Simulation summary

When RhBi2 [P21/c] is calculated with r2SCAN, the DOS at EF is 0.17 per eV per atom.